First-principles data

InSe, freestanding sheet, bilayer, 180° twist, Se above a hollow site | optB86b-vdW | calculated direct gap Eg,dir 1.012 eV
trigonal Pb2SSe (P3m1) | GGA-PBE | formation energy from the elements -0.50 eV atom⁻¹